First-principles data

| compound | case | functional | remark | number of contacts from film Zr to electrode Mo, normalized by interface area [per nm²] | length of the shortest contact between zirconium in the film and molybdenum in the electrode [Å] | mean separation of film Zr and electrode Mo atoms in contact across the interface [Å] |
|---|---|---|---|---|---|---|
| orthorhombic (Pca2_1) Hf0.5Zr0.5O2(001) ferroelectric capacitor with Mo(110) electrodes at zero bias | 8 cation planes thick, ordered alloy, bcc Mo strained to fit the film, abrupt single-domain model, polarization counted from cubic fluorite, with 1/2 O removed and 1/2 F added for each outermost cation at its top interface, polarized toward the top interface, at the interface that the polarization points away from | r²SCAN+rVV10 | not checked against measurements | 13.9 | 2.94 | 3.41 |